Computed values

Q: What does HSE06 ΔSCF on r²SCAN geometries give for an O atom (neighbours In at 2.05 Å (which has 4 O), In at 2.28 Å (6 O), In at 2.29 Å (6 O), In at 2.56 Å (7 O); 3.61 Å from the defect) at an O vacancy holding two H (charge 0; as two H on metals; the missing O was bonded to 3 In and 1 Ga; nearest metals In at 1.9 Å, In at 2.1 Å, Ga at 2.4 Å, In at 2.5 Å and In at 3.9 Å) in amorphous ternary oxide containing indium and gallium in a mole ratio of 1 to 1 (remark: not checked against measurements; a learned potential made the glass)?
A: The O 1s XPS binding energy shift vs. the mean over O atoms in the defect-free film is -0.43 eV.

Task: estimate the GGA-PBEsol result for the band of the antisymmetric C-H stretch of CH3 bonded to N (the higher in wavenumber of 2 such; 6 modes per cell) at the reacting site after the step Ge-O-H* + Hf(NMe2)4 → Ge-O-Hf(NMe2)3* + HNMe2 (earlier: GeCl4 binds at O-H and loses Cl as HCl, then H2O replaces the grafted group's Cl with OH, releasing HCl (three times)) on OH-terminated α-cristobalite SiO2(101) with 4.9 single Si-OH groups per nm² (cell area 1.6 nm²) (remark: such values missed their lab check in r2SCAN+rVV10; the product may have lower forms).
Answer: harmonic band position averaged over modes with intensities as weights 2998 cm^-1

Task: estimate the DD-PBE0 result for one Cl atom replacing one O atom in amorphous In-Zn oxide (In:Zn atomic ratio 1:5) (remark: a learned potential made the glass; not checked against measurements; the sites that gave a value needn't be typical; some of the neutral vacancies are shallow in r2SCAN, and may ionise in a larger cell).
Answer: standard deviation over sites of the Fermi level, counted upwards from the conduction band minimum, at which the ion takes two electrons and parts into a neutral O vacancy and a distant ion (charge +1) 0.27 eV

Task: estimate the r²SCAN+rVV10 result for the reaction B-N + HBr → B-Br + H-N of one molecule with one B-N bond in H-containing amorphous SiBCN (8 at.% H, simulated as Si28B24N54C8H10) (at one 1.46 Å bond picked for a low transition state, with the attacked B bonded to 2 N and 1 C, and the leaving N to 1 B and 2 Si at angles of 109° and 114° to the bond, before the molecule comes) (remark: the glass is a bond-switching model).
Answer: net Bader charge of the boron atom under attack 2.12 e and AIM charge on the departing nitrogen atom -2.32 e

Q: What does r²SCAN on r²SCAN+rVV10 geometries give for one He atom in amorphous Si40O70 (SiOₓ, x = 1.75) (lowest-energy interstitial site of one cell, centre 3.16 Å from the nearest pristine host atom, shortest contact with the host He···O 3.15 Å) (remark: not checked against measurements; the glass is a bond-switching model)?
A: The E(host + dissolved gas) − E(host) − E(free gas) is 0.00 eV.

Task: estimate the LAK with a full core hole on r²SCAN geometries result for an O atom (neighbours Ga at 1.88 Å (which has 4 O), Zn at 1.97 Å (4 O), Zn at 2.02 Å (4 O), Zn at 2.42 Å (5 O)) in amorphous ternary oxide containing gallium and zinc in a mole ratio of 1 to 2 (defect-free quenched configuration #7, spectral broadening 1 eV, measured ZnO peak used as the energy calibration standard) (remark: such values missed their lab check; a learned potential made the glass).
Answer: oxygen K-edge XAS onset (0.25 Mb cross-section threshold) 531.80 eV, centroid energy of the O K-edge absorption spectrum between 528 and 548 eV 538.38 eV, energy of the 1st of 3 peaks in the oxygen K-edge X-ray absorption spectrum 533.8 eV, O K-edge XAS peak position (peak 2 of 3) 536.4 eV and position of the 3rd of 3 oxygen K-edge X-ray absorption peaks 540.4 eV

Task: estimate the harmonic transition-state theory on rev-vdW-DF2 result for the reaction Ni(tmeda)Cl2* → NiCl2* + tmeda* on Ni/Si-terminated NiSi(111) precovered with 2.6 H per nm² (1.54 nm² cell, tmeda: tetramethylethylenediamine) (remark: this method missed its lab check on clean surfaces' barriers; the path may rise further; any barrier to entering the layer is left out; only an estimate, as no saddle converged; may be too fast, as any rise to the separated fragments isn't counted).
Answer: log10 of the reactive uptake coefficient at 300 °C, excluding site blocking by the layer 0.0

Task: estimate the PBEsol on HSE06 geometries result for a Si–Ti defect pair (Si_Hf–Ti_Hf) in hafnon (HfSiO4) (charge -1, spin 1/2, about Cs symmetry, nucleus: Si with 5 O at 1.69 to 1.94 Å and 1 Si at 2.55 Å, part of the defect, 3.31 Å from the atom with the most spin).
Answer: ∫(ρ↑ − ρ↓) dV over the atom's Voronoi cell 0.003 electrons

Q: What does GGA-PBEsol give for the band of the Si-N stretch of NH2 bonded to Si (2 modes per cell) at the reacting site after the step N-H* + SiMe3(NMe2) → N-SiMe3* + HNMe2 on NH2/H-terminated Si(100)-(2×1) (one of each per dimer, all NH2 on the same side of the dimer row) (cell area 1.2 nm²) (remark: the product may have lower forms)?
A: The harmonic band position averaged over modes with intensities as weights is 772 cm^-1.

Q: What does rev-vdW-DF2 give for an adlayer of ZrCp on Al-terminated D023-ZrAl3(110) (surface cell area 2.45 nm²) (remark: at best metastable in rev-vdW-DF2; a forced packing, past saturation)?
A: The work function at an adsorbate density of 4.5 nm⁻² is 3.39 eV and the q_Bader per adsorbate (average, 4.5 nm⁻²) is 0.38 e.

Q: What does ωB97M-V//ωB97X-D3(BJ) give for gaseous W(SiHCl2)Br4?
A: The ground-state spin multiplicity is 2.

Q: What does HSE06 on r²SCAN+rVV10 geometries give for tetragonal (P42/nmc) HfO2 with Al on 6.25% of the cation sites and P on 6.25% of the cation sites (stress-free, one quasi-random Hf28Al2P2O64 cell) (remark: the same calculation in r2SCAN+rVV10 missed its lab check; the tetragonal cell is distorted, and is tetragonal only on average)?
A: The energy relative to the m-phase is -14.5 meV per formula unit.

Task: estimate the LAK result for Ni2AuSn4 (space group #166) (remark: not checked against measurements).
Answer: total Fermi surface area, summed over both spins 21.6 Å⁻², ⟨vF⟩ 9.53 ×10⁵ m/s and g(EF), electronic density of states per atom at the Fermi level 0.308 states/(eV atom)

Task: estimate the r2SCAN meta-GGA result for cleavage along the (111) plane of SrF2 (space group #225) (fluorite structure, cleaved between atomic layers 1.67 Å apart, both surfaces F-terminated) (remark: on a k-mesh that may miss the band edges).
Answer: theoretical band-gap energy at an unrelaxed cleavage opening of 1.05 Å 7.08 eV, theoretical band-gap energy at an unrelaxed cleavage opening of 1.4 Å 6.98 eV, theoretical band-gap energy at an unrelaxed cleavage opening of 1.9 Å 6.90 eV, theoretical band-gap energy at an unrelaxed cleavage opening of 2.6 Å 6.91 eV and theoretical band-gap energy at an unrelaxed cleavage opening of 3.6 Å 7.02 eV

Q: What does HSE06 hybrid DFT give for a vacancy of W next to interstitial H in 2H-WS2 (space group P63/mmc) (2H polytype, at the measured lattice, charge -2, Cs symmetry)?
A: The H–S bond length at the defect is 1.350 Å.

Q: What does r²SCAN molecular dynamics give for one impact of a neutral 25 eV Ar atom on fluorinated monoclinic HfO2(-111) with 18.3 × 10¹⁴ F atoms/cm² (incident at 30° from the normal, on a line that passes 1.72 Å from F 1.0 Å above the top and 1.09 Å from Hf 0.5 Å below the top, slab at 0 K, depths below the host's highest atom, negative above it) (remark: one trajectory, not a mean)?
A: The total kinetic energy of the slab atoms after 1.2 fs is 0.00 eV, the total kinetic energy of the slab atoms after 7.1 fs is 0.00 eV, the total kinetic energy of the slab atoms after 13 fs is 0.02 eV, the total kinetic energy of the slab atoms after 19 fs is 0.31 eV, the total kinetic energy of the slab atoms after 25.1 fs is 1.33 eV and the total kinetic energy of the slab atoms after 31.5 fs is 1.65 eV.

Q: What does harmonic transition-state theory on rev-vdW-DF2 give for CH2NCHCH* → CHCHN* + CH2* on Al-terminated Ni2Al3(10-11) (remark: this method missed its lab check on barriers)?
A: The decadic logarithm of the forward rate coefficient in s⁻¹ at 200 °C is 2.2, the decadic logarithm of the forward rate coefficient in s⁻¹ at 300 °C is 4.3, the decadic logarithm of the forward rate coefficient in s⁻¹ at 400 °C is 5.7 and the log10 of the reverse rate constant in s⁻¹ at 300 °C, per site at unit coverages is -3.7.

Task: estimate the RPBE on rescaled r²SCAN geometries result for a freestanding 1.89 nm (001) film of Pt2Si (space group #139) (13-layer slab, Si-terminated on both sides) (remark: this method missed its lab check on elements' work functions).
Answer: Φ 4.81 eV

Q: What does HSE06 hybrid DFT give for an O atom (bonded to 1 H at 0.98 Å, 1 Ga at 1.91 Å and 1 Zn at 2.04 Å; bonded to the added H; 1.6 Å into the amorphous InGa3Zn2O8 from the interface) at Sn on Ga's site with added H (charge 0; 1.1 Å into the amorphous InGa3Zn2O8 from the interface) in a stack of bilayer of a-Al2O3 on top of a-InGa3Zn2O8 (remark: one small model of the interface)?
A: The IAO-derived net atomic charge q(O) in the ground state is -0.89 e.

Task: estimate the ωB97M-V/SMD//B3LYP-D4 result for the wet-etch cleavage of the Si–O linkage of the Si cluster Si(SiH3)3–OH by water in aqueous medium (model with 3 extra explicit waters, reacting associatively in pure water) (remark: this method missed its lab check).
Answer: relative electronic energy of the pre-reactive complex (separated reactants set to zero) -32.1 kJ/mol, electronic energy change from the isolated reactants to the first TS (silicon–oxygen bond formation and hydrogen transfer) 53.0 kJ/mol, adduct-intermediate electronic energy measured from the reactants at infinite separation 43.7 kJ/mol, electronic energy of the second transition state (Si–O bond breaking with 2 hydrogen transfers) with respect to the isolated reactants 50.8 kJ/mol and Eel(product complex) − Eel(separated reactants) -32.9 kJ/mol

Q: What does TASK give for interstitial H near the a-HfO2/a-Al2O3 interface (site in a-HfO2 at 5.8 Å from interface no. 1, bound to 1 O in the +1 state and to 3 Hf in the -1 state) (remark: one site in one model; a metastable level in HSE06; the H stays a proton, with its electrons on the stack's own atoms; the same calculation in HSE06 missed its lab check)?
A: The thermodynamic transition level ε(+1/0) relative to the valence band maximum of amorphous HfO2 is 4.54 eV.

Task: estimate the LAK on r²SCAN geometries result for orthorhombic MgZnO2 (Pmc2₁) doped with Sb at 3.12% of the Mg sites, i.e. 6.6×10²⁰ Sb per cm³ (ordered-alloy model without spin-orbit coupling, periodic arrangement of neutral dopant atoms, undoped bulk r2SCAN cell dimensions) (remark: the same calculation in HSE06 missed its lab check).
Answer: theoretical doping-induced band gap change between the host-like band edges 0.150 eV

Q: What does r²SCAN on r²SCAN+rVV10 geometries give for a surface W atom (bonded to 10 W, and to 2 F of the adsorbate; 0.1 Å above the adsorbate-free surface's top heavy atom; one of 2 alike) beside reacted SF4 (split into S (on W) and 4 × F (on W)) on clean W(110) surface (at a coverage of 0.88/nm²) (remark: other products may be lower)?
A: The ground-state Bader charge of W is 0.32 e, the Bader charge of W with the core hole (hole charge included) is -0.19 e and the initial-state ΔBE(W 4f7/2) range across like atoms (max − min) is 0.15 eV.

Task: estimate the rev-vdW-DF2 result for the dissociation of adsorbed RhF6 into adsorbed RhF5 and F on B-precovered Rh(111) (23.8 B atoms per nm²) (surface cell area 1.01 nm²) (remark: the layer has a lower arrangement that the search missed; the surface itself rearranges; counts from the reactant's rearranged layer).
Answer: transition-state Rh–F bond length for the bond being broken 3.06 Å, rigid-slab imaginary frequency at the first-order saddle point, given as a positive number 20 cm^-1, q_Bader(ads) at the TS -2.34 e and ZPE correction to the forward barrier -0.01 eV

Task: estimate the rev-vdW-DF2 result for interstitial N beneath the Si-terminated (011) surface of MnP-type RhSi (axes b < a < c, weakest-bound N of an adlayer of 5.1 atoms/nm² (4 per cell) moved below the surface to its most stable site 2.15 to 4.3 Å deep, other N atoms left on the surface) (remark: this method missed its lab check on pure metals; reference state: metastable, as a structure with another adatom moved lies lower).
Answer: E − E(N on surface) 0.87 eV

Q: What does HSE06 hybrid DFT give for free-standing 2H-MoTe2 monolayer with an Mn interstitial inside the layer (remark: the defect holds the carrier little better than the perfect sheet does; such values missed their lab check)?
A: The transition level ε(-/2-) measured from the VBM is 1.73 eV, the transition level ε(-/2-) measured down from the CBM is -0.16 eV and the absolute (-1/-2) transition level (vacuum level = 0) is -3.49 eV.

Q: What does r2SCAN meta-GGA give for an O atom (bonded to 4 In; 2.99 Å from the defect) at an O vacancy (charge +2; the missing O was bonded to 2 In and 2 Zn; nearest metals Zn at 2.1 Å, In at 2.2 Å, In at 2.6 Å, Zn at 2.8 Å and Zn at 3.1 Å) in a-InGaZnO (In:Ga:Zn = 5:1:6) (remark: such values missed their lab check; a learned potential made the glass)?
A: The NQCC C_Q for ¹⁷O is -3.22 MHz and the quadrupolar asymmetry parameter ηQ is 0.88.

Task: estimate the transition-state theory on RPBE with PBEsol's prefactor result for a single Bi adatom at a close-packed step on the Ta(110) surface (remark: the same calculation in r2SCAN+rVV10 missed its lab check on barriers; the prefactor is assumed, and may be tenfold off).
Answer: step-down rate per path via exchange with a step-edge atom at 25 °C 0.00028 s⁻¹, step-down rate per path via exchange with a step-edge atom at 100 °C 0.38 s⁻¹, step-down rate per path via exchange with a step-edge atom at 250 °C 1500 s⁻¹ and step-down rate per path via exchange with a step-edge atom at 400 °C 140000 s⁻¹

Q: What does ωB97M-V/SMD//B3LYP-D4 give for NH3-mediated hydrolytic cleavage of the Si–H bond of SiH3-H in water (plus 3 explicit H2O, etchant conc. 1 M, proceeding associatively) (remark: this method missed its lab check; in ωB97M-V/SMD it lies below a neighboring minimum, so is no barrier from that side)?
A: The Gibbs free energy change at 25 °C from the isolated reactants to the third transition state (transfer of hydrogen) is 78.9 kJ/mol.

Task: estimate the r2SCAN meta-GGA result for a Li–Zn defect pair (Li_Ga–Zn_Ga) in beta-Ga2O3 (space group #12) (lowest-energy configuration for each charge state) (remark: the pair may not be bound; not checked against measurements).
Answer: relaxation volume in charge state -2 with the Fermi level at the valence band maximum 5.8 Å³ and V_rel (q = -2, EF = CBM) -8.6 Å³

Task: estimate the RPBE result for a perfect crystal of hcp Ru (strained along the (21-30) normal at 0 K, transverse cell clamped, shear-free, in the smallest cell so no slip can occur) (remark: not checked against measurements).
Answer: ideal tensile strength (maximum normal stress) 40.2 GPa

Q: What does r2SCAN meta-GGA give for a N–Zn defect pair (N_O–Zn_Ga) in InGaZnO4 (space group #10) (ordered cation arrangement, at the O site with 2 Ga and 2 Zn nearest neighbours, mean distance 1.99 Å, net magnetization 2 μB in charge state +2 and 1 μB in charge state +1, metastable structure in charge state +1) (remark: one charge is never the lowest (negative U); such barriers missed their lab check, and real ones can be far lower)?
A: The classical hole capture barrier at charge +1 from the configuration coordinate diagram is 0.01 eV.